We ran r2SCAN+rVV10 on cubic CrS2 [Pa-3, no. 205] and found that its density of states within about 0.4 eV of the Fermi level is 0.139 states/eV per atom, its spin polarisation near the Fermi level is 15.46 % and its largest spin moment on one atom is 2.632 μB.
When tetragonal AgInGeO4 [I-4, no. 82] is calculated with DFT (r2SCAN) (remark: without LO-TO splitting), the highest zone-center phonon is 794 cm-1.